Relaxed structures from a DFT study of interstitial O near the interface of SiO2 on the polar faces of 4H-SiC

They can include metastable forms and reference structures, such as a clean host or a free molecule. Learned potentials proposed many of the starting structures, and made any amorphous part.

A periodic cell (C182H16O127Si240, charge -2), relaxed in HSE06:
565
Lattice="10.6704 11.089 0 -11.524 11.089 0 -0.8096 0.6209 25.9901" pbc="T T T"
C 4.057 4.631 0.511
C 3.629 15.722 0.511
C 3.166 7.623 0.635
C 2.737 18.71 0.644
C 0.968 5.299 0.732
C -4.944 6.862 0.714
C 6.152 6.86 0.712
C -2.823 9.027 0.721
C 8.267 9.032 0.708
C 7.535 12.136 0.742
C -6.588 12.719 0.659
C 4.505 12.722 0.661
C 0.538 16.383 0.739
C 1.887 2.379 0.771
C -1.084 3.051 0.801
C -1.914 6.067 0.813
C 0.182 8.288 0.817
C -5.794 9.813 0.792
C 5.304 9.817 0.788
C -8.78 10.558 0.771
C 2.317 10.56 0.774
C -0.674 11.199 0.784
C 10.423 11.202 0.778
C -3.563 12.13 0.752
C 1.457 13.468 0.775
C -1.513 14.135 0.808
C -4.494 14.976 0.792
C 6.603 14.978 0.788
C -2.344 17.152 0.819
C -0.248 19.377 0.815
Si 2.75 5.85 1.18
Si -7.896 13.984 1.242
Si 3.198 13.986 1.244
Si 2.321 16.938 1.183
Si -6.225 8.084 1.343
Si 4.874 8.086 1.339
Si -4.066 10.323 1.284
Si 7.032 10.327 1.282
Si -5.791 16.216 1.303
Si 5.305 16.217 1.301
Si 0.607 3.578 1.396
Si -2.361 4.319 1.398
Si -0.227 6.583 1.446
Si -3.246 7.319 1.36
Si 1.894 8.818 1.355
Si -1.116 9.497 1.393
Si -7.064 11.041 1.373
Si 4.033 11.043 1.373
Si -10.065 11.749 1.392
Si 1.031 11.749 1.396
Si -4.929 13.262 1.367
Si 6.168 13.264 1.362
Si 0.177 14.664 1.404
Si -2.79 15.405 1.406
Si -0.657 17.671 1.447
Si -3.674 18.41 1.356
Si 1.465 19.906 1.356
Si -1.546 20.589 1.384
Si -1.893 12.45 1.517
Si 9.205 12.453 1.508
C 2.75 5.842 3.129
C 2.321 16.93 3.131
C -3.223 7.318 3.239
C -6.222 8.072 3.223
C 4.876 8.073 3.221
C 1.905 8.805 3.239
C -4.065 10.312 3.199
C 7.032 10.313 3.196
C -7.064 11.035 3.248
C 4.034 11.035 3.248
C -4.932 13.24 3.248
C 6.166 13.24 3.243
C -7.904 13.986 3.167
C 3.192 13.987 3.168
C -5.798 16.2 3.201
C 5.298 16.2 3.199
C -3.65 18.408 3.237
C 1.476 19.894 3.24
C 0.619 3.608 3.269
C -2.363 4.357 3.267
C -0.222 6.571 3.295
C -1.098 9.521 3.269
C -10.056 11.756 3.267
C 1.041 11.756 3.271
C -1.923 12.475 3.347
C 9.174 12.476 3.339
C 0.19 14.695 3.276
C -2.791 15.444 3.274
C -0.651 17.659 3.297
C -1.527 20.61 3.264
Si 2.341 4.125 3.827
Si 4.447 6.341 3.828
Si -4.508 8.571 3.841
Si 6.59 8.572 3.84
Si 4.88 14.476 3.847
Si 1.913 15.214 3.83
Si 4.018 17.43 3.828
Si 0.21 1.895 3.927
Si -0.653 4.843 3.896
Si -3.662 5.594 3.857
Si 1.497 7.071 3.856
Si -1.517 7.803 3.893
Si -7.494 9.307 3.872
Si 3.606 9.307 3.872
Si 0.618 10.025 3.889
Si -2.374 10.749 3.909
Si 8.724 10.75 3.905
Si -5.356 11.517 3.871
Si 5.743 11.517 3.868
Si -8.341 12.268 3.864
Si 2.757 12.268 3.864
Si -0.218 12.983 3.933
Si -3.228 13.721 3.902
Si 7.87 13.722 3.895
Si -6.217 14.476 3.852
Si -1.081 15.932 3.902
Si -4.089 16.684 3.861
Si 1.068 18.161 3.858
Si -1.945 18.893 3.895
Si 0.189 21.115 3.887
C 2.344 4.126 5.733
C -3.658 5.596 5.742
C 4.454 6.345 5.727
C 1.495 7.074 5.746
C -4.509 8.567 5.734
C 6.589 8.566 5.735
C -6.213 14.471 5.747
C 4.884 14.469 5.741
C 1.916 15.215 5.735
C -4.083 16.687 5.749
C 4.024 17.433 5.726
C 1.065 18.163 5.748
C 0.2 1.898 5.795
C -0.655 4.85 5.768
C -1.513 7.808 5.769
C -7.492 9.306 5.761
C 3.607 9.305 5.761
C 0.621 10.03 5.777
C -2.375 10.755 5.783
C 8.722 10.755 5.779
C -5.357 11.507 5.757
C 5.742 11.505 5.755
C -8.342 12.264 5.761
C 2.757 12.262 5.761
C -0.227 12.986 5.801
C -3.229 13.721 5.777
C 7.869 13.721 5.769
C -1.083 15.939 5.775
C -1.941 18.897 5.772
C 0.192 21.12 5.775
Si 0.641 3.629 6.383
Si -2.371 4.362 6.371
Si 2.764 5.845 6.385
Si -0.216 6.579 6.37
Si -3.233 7.329 6.36
Si -6.214 8.069 6.372
Si 4.885 8.068 6.375
Si 1.908 8.798 6.393
Si -1.087 9.532 6.402
Si -4.084 10.278 6.4
Si 7.015 10.277 6.4
Si -7.063 11.028 6.396
Si 4.037 11.027 6.395
Si -10.044 11.759 6.409
Si 1.055 11.758 6.409
Si -1.947 12.485 6.393
Si 9.152 12.484 6.389
Si -4.941 13.227 6.385
Si 6.157 13.227 6.378
Si -7.912 13.982 6.394
Si 3.186 13.982 6.391
Si 0.213 14.719 6.387
Si -2.798 15.451 6.379
Si -5.795 16.202 6.366
Si 5.3 16.2 6.358
Si 2.335 16.934 6.386
Si -0.643 17.669 6.376
Si -3.66 18.419 6.369
Si 1.479 19.889 6.395
Si -1.515 20.622 6.404
C -2.366 4.36 8.239
C -0.21 6.586 8.237
C -3.233 7.336 8.226
C -5.797 16.205 8.243
C 5.298 16.201 8.232
C -0.639 17.674 8.245
C -3.661 18.427 8.239
C 0.647 3.631 8.252
C 2.762 5.845 8.274
C -6.21 8.067 8.259
C 4.888 8.067 8.264
C -9.191 8.802 8.278
C 1.909 8.8 8.277
C -1.085 9.539 8.279
C -4.084 10.284 8.284
C 7.015 10.279 8.285
C -7.065 11.025 8.285
C 4.036 11.023 8.285
C -10.045 11.763 8.29
C 1.054 11.762 8.292
C -1.947 12.483 8.258
C 9.15 12.48 8.253
C -4.945 13.218 8.262
C 6.152 13.217 8.251
C -7.91 13.977 8.286
C 3.186 13.977 8.282
C 0.219 14.721 8.259
C -2.793 15.449 8.251
C 2.332 16.933 8.274
C -1.513 20.629 8.28
Si -1.056 3.108 8.845
Si -1.932 6.118 8.817
Si -4.533 14.949 8.84
Si 6.565 14.948 8.829
Si -2.36 17.208 8.83
Si 1.055 5.35 8.907
Si -4.93 6.83 8.878
Si -7.909 7.568 8.915
Si 3.191 7.568 8.918
Si 0.199 8.303 8.9
Si -2.802 9.049 8.902
Si -5.792 9.79 8.924
Si 5.311 9.786 8.927
Si -8.768 10.53 8.926
Si 2.334 10.526 8.918
Si -11.759 11.269 8.918
Si -0.664 11.27 8.91
Si -3.651 12.01 8.92
Si 7.446 12.009 8.914
Si 4.456 12.744 8.942
Si -9.615 13.491 8.933
Si 1.484 13.495 8.928
Si -1.483 14.199 8.854
Si -7.49 15.699 8.922
Si 3.607 15.701 8.918
Si 0.627 16.44 8.917
Si -5.357 17.924 8.894
Si -0.232 19.394 8.905
Si -3.222 20.14 8.915
Si -6.644 12.741 8.951
C -1.044 3.096 10.692
C -1.93 6.124 10.657
C -1.469 14.187 10.709
C -4.541 14.939 10.685
C 6.556 14.936 10.67
C -2.36 17.213 10.671
C 1.056 5.351 10.8
C -4.921 6.824 10.757
C -7.901 7.571 10.805
C 3.197 7.572 10.816
C 0.195 8.3 10.782
C -2.802 9.049 10.788
C -5.79 9.791 10.817
C 5.312 9.786 10.825
C -8.775 10.534 10.805
C 2.329 10.529 10.8
C -11.763 11.28 10.8
C -0.668 11.28 10.795
C -3.645 12.017 10.822
C 7.446 12.012 10.807
C -9.617 13.503 10.826
C 1.481 13.504 10.827
C -7.484 15.701 10.82
C 3.611 15.702 10.816
C 0.628 16.437 10.819
C -5.354 17.924 10.786
C -0.238 19.387 10.782
C -3.218 20.141 10.807
C -6.647 12.738 10.873
C 4.451 12.743 10.862
Si -2.363 4.355 11.079
Si -2.792 15.448 11.094
Si -5.323 5.092 11.382
Si -0.254 6.562 11.389
Si -3.212 7.297 11.377
Si -6.181 8.054 11.435
Si -9.206 8.803 11.41
Si 1.898 8.803 11.415
Si -1.084 9.546 11.39
Si -4.081 10.284 11.437
Si 7.026 10.287 11.445
Si -10.057 11.776 11.446
Si 1.046 11.77 11.406
Si 6.181 13.255 11.446
Si -5.753 16.185 11.392
Si -0.682 17.658 11.404
Si -3.636 18.395 11.396
Si -1.494 20.644 11.424
Si -1.517 1.429 11.452
Si 0.601 3.63 11.454
Si 2.764 5.846 11.452
Si 4.904 8.064 11.469
Si -7.086 10.995 11.506
Si 4.025 11.003 11.481
Si -1.938 12.52 11.455
Si -4.923 13.254 11.456
Si -7.929 13.992 11.509
Si 3.175 13.997 11.502
Si 0.18 14.719 11.463
Si 2.342 16.942 11.462
C -2.361 4.344 12.796
C -2.785 15.43 12.815
C -5.279 5.079 13.249
C 2.785 5.864 13.349
C -0.283 6.538 13.281
C -3.188 7.267 13.262
C -6.136 8.04 13.327
C -9.229 8.798 13.25
C 1.878 8.801 13.284
C -1.081 9.563 13.253
C -4.077 10.287 13.317
C 7.027 10.283 13.328
C -10.062 11.796 13.296
C 1.049 11.773 13.259
C -5.704 16.174 13.267
C -0.709 17.626 13.292
C -3.615 18.366 13.285
C -1.476 20.664 13.3
C -1.537 1.457 13.37
C 0.559 3.647 13.358
C 4.922 8.057 13.407
C -7.097 10.97 13.433
C 4.022 10.984 13.4
C -1.941 12.547 13.424
C -4.908 13.267 13.379
C 6.191 13.269 13.367
C 0.141 14.723 13.411
C 2.364 16.959 13.358
C -7.947 14.022 13.455
C 3.154 14.017 13.454
Si -0.899 4.784 13.825
Si -3.46 5.432 13.778
Si -1.499 7.813 13.829
Si -1.328 15.893 13.841
Si -3.884 16.532 13.791
Si -2.73 2.877 13.853
Si -6.531 6.315 13.927
Si 4.552 6.297 13.923
Si 1.42 7.072 13.883
Si -4.427 8.524 13.931
Si 0.617 10.05 13.874
Si -10.422 10.082 13.937
Si -2.372 10.778 13.921
Si 8.747 10.799 13.934
Si -3.174 13.974 13.872
Si 1.006 18.182 13.918
Si -1.912 18.916 13.856
Si 2.22 4.194 14.029
Si 6.671 8.534 13.963
Si -7.534 9.124 13.994
Si 3.556 9.217 14.028
Si -5.371 11.513 13.974
Si 5.752 11.525 13.962
Si 2.737 12.245 13.955
Si -8.397 12.261 14.003
Si -0.202 12.971 13.988
Si -6.185 14.504 13.956
Si 4.926 14.507 13.951
Si 0.175 1.911 14.073
Si 1.826 15.306 14.055
C -2.377 4.406 15.108
C -2.804 15.5 15.128
H 1.26 7.154 15.33
O -7.748 8.373 15.418
H 0.77 18.211 15.354
O -6.2 6.14 15.525
O -1.554 7.945 15.456
O 0.67 10.218 15.517
O -2.356 10.511 15.549
O -1.988 19.031 15.486
O 0.155 1.887 15.628
O 1.979 4.524 15.635
O 4.793 6.155 15.553
O -4.099 8.561 15.561
O 6.993 8.562 15.593
O 3.316 8.935 15.643
O -10.17 10.165 15.56
O 8.728 10.513 15.559
O -5.422 11.546 15.585
O 5.638 11.54 15.578
O 2.523 12.119 15.584
O -8.562 12.27 15.629
O -0.004 12.748 15.646
O -6.016 14.717 15.584
O 5.084 14.691 15.58
O 1.588 15.589 15.661
Si -2.611 8.999 16.108
Si -3.033 20.1 16.131
H -2.384 4.433 16.193
Si 1.099 11.637 16.206
H -2.822 15.54 16.213
Si -9.14 11.036 16.526
Si -6.36 15.987 16.521
Si 4.78 15.988 16.509
H -0.555 1.685 16.935
O -7.854 10.14 16.899
Si 2.374 5.128 17.083
O 2.43 6.748 17.09
Si 3.062 8.241 17.102
Si -8.042 8.427 17.123
Si 5.815 11.858 17.139
H -1.122 12.864 17.111
Si 2 16.315 17.086
O 2.042 17.89 17.076
Si -5.307 11.81 17.159
O -4.065 12.842 17.333
O 7.056 12.857 17.317
O -7.67 15.652 17.397
O 3.468 15.681 17.392
O -4.79 5.226 17.642
O -2.332 8.933 17.672
O 4.481 12.581 17.733
O -5.281 16.322 17.672
O -2.784 20.033 17.703
O -1.005 1.541 17.838
O -6.576 8.151 17.824
O 4.516 8.195 17.79
O 1.217 11.495 17.807
O -6.599 12.583 17.769
O -4.993 10.391 17.874
O 6.049 10.416 17.86
O -9.779 11.323 17.993
O -1.499 12.652 17.973
O 2.066 9.097 18.051
O 1.489 4.599 18.329
Si 8.289 13.212 18.317
O 1.102 15.707 18.306
O -9.201 8.759 18.358
Si -2.925 13.247 18.389
O -2.33 3.755 18.5
O -2.826 14.872 18.513
Si -5.531 9.046 18.622
Si 5.562 9.078 18.628
O -2.131 6.466 18.685
O -2.599 17.574 18.734
Si -2.708 7.967 18.909
Si 1.468 10.322 18.921
Si -3.155 19.085 18.949
O -4.309 8.047 19.015
O -4.768 19.162 19.034
Si -9.625 10.125 19.105
Si 4.126 13.325 19.129
Si -5.203 5.038 19.233
Si -6.997 13.279 19.171
O -8.553 13.688 19.267
O 2.563 13.705 19.267
Si -5.676 16.095 19.267
O 5.043 14.587 19.447
Si -2.382 5.052 19.453
O -6.08 14.554 19.489
Si -2.852 16.161 19.493
Si 1.863 3.695 19.632
O 0.062 10.023 19.645
Si 1.471 14.833 19.617
H -6.233 5.959 19.697
O 7.831 12.525 19.733
H -6.716 17.012 19.726
O -3.35 12.566 19.797
O -0.403 21.127 19.815
O -6.156 9.551 20.016
O 4.85 9.558 19.985
O -3.852 5.212 20.111
O 2.498 10.659 20.147
O -4.328 16.303 20.142
O 0.515 2.998 20.192
O -2.042 8.574 20.241
O 0.114 14.128 20.163
O -8.588 10.466 20.347
O -6.649 12.206 20.315
O 4.52 12.254 20.266
O -2.539 19.685 20.302
O -1.304 4.863 20.642
Si -7.031 10.691 20.715
Si 4.046 10.773 20.651
O -1.764 15.93 20.659
Si -1.013 9.674 20.796
O 2.42 4.641 20.868
O 2.017 15.765 20.863
Si -1.504 20.769 20.903
Si -0.526 3.598 21.283
O -1.857 10.956 21.306
Si -2.832 12.252 21.282
Si 8.232 12.267 21.26
Si -0.926 14.689 21.275
O 9.17 10.957 21.415
O -1.574 2.47 21.742
O -1.935 13.527 21.738
O 1.061 6.69 21.766
O 0.622 17.798 21.779
O -0.238 9.005 22.057
Si 1.649 5.229 22.166
O 4.498 10.695 22.209
O -4.144 12.042 22.233
O 6.878 12.081 22.167
Si 1.236 16.344 22.159
O -0.764 20.079 22.173
O -6.515 10.642 22.258
O 0.402 4.213 22.49
O 0 15.309 22.475
Si 0.199 7.631 22.755
Si -0.253 18.701 22.792
Si 5.613 11.543 23.039
Si -5.443 11.53 23.079
O -1.121 6.793 23.224
O -1.556 17.826 23.23
O 2.531 5.481 23.506
O 2.115 16.584 23.503
O -6.289 12.66 23.841
O 4.789 12.649 23.855
O 1.147 7.924 24.043
O -2.272 4.468 24.134
O -2.71 15.53 24.136
O 0.704 18.982 24.08
O -7.399 14.786 24.249
O 3.697 14.79 24.248
O -1.342 2.037 24.342
O -6.019 5.996 24.329
O -7.175 8.177 24.294
O 3.932 8.188 24.287
O -4.433 8.259 24.306
O -4.902 10.683 24.337
O 6.177 10.656 24.259
O -1.774 13.109 24.346
O -6.455 17.084 24.325
O -4.852 19.337 24.308
O -8.733 10.102 24.35
O 2.382 10.121 24.356
O -2.37 10.357 24.37
O 0.002 11.249 24.356
O -11.097 11.262 24.354
O -8.884 12.662 24.385
O 2.195 12.678 24.391
O -2.81 21.467 24.37
Si -1.505 5.88 24.49
Si -1.941 16.936 24.503
Si -7.85 16.259 24.611
Si 3.251 16.265 24.61
Si -5.787 7.518 24.838
Si 5.313 7.515 24.837
Si -8.672 8.551 24.784
Si 2.436 8.565 24.776
Si 7.309 9.682 24.84
Si -7.433 13.287 24.761
Si 3.651 13.294 24.767
Si -3.776 9.674 24.86
Si -9.597 11.319 24.918
Si 1.5 11.325 24.924
Si -1.463 11.62 24.913
Si 9.632 11.634 24.906
Si -2.303 3.125 25.069
Si -2.733 14.196 25.078
O -0.1 5.667 25.312
O -0.534 16.729 25.324
O -2.539 6.772 25.372
O -4.084 13.229 25.369
O 7.018 13.236 25.358
O -2.974 17.835 25.377
H 0.995 3.008 25.667
H -0.648 8.866 25.713
H -6.633 10.445 25.69
H 4.467 10.452 25.685
H 0.562 14.099 25.672
H -5.272 15.582 25.688
H 5.822 15.586 25.684
H -1.075 19.952 25.711
